CuNiRu2 (Pmmm) (+3% biaxial strain in the (001) plane) was studied in DFT (PBEsol), where its maximum distance from Cu to its first-shell neighbors equals 2.641 Å and its strain perpendicular to the (001) plane equals -3.398 %.
Al2AsP (P-4m2) (-0.5% uniaxial strain along [110]) was studied in DFT (PBE), where its lattice parameter a equals 3.965 Å, its c equals 5.625 Å, its crystal density equals 3.001 g cm⁻³, its mean distance to the closest neighbouring atom equals 2.416 Å, its d_min(Al–first shell) equals 2.402 Å and its maximum distance from Al to its first-shell neighbors equals 2.461 Å.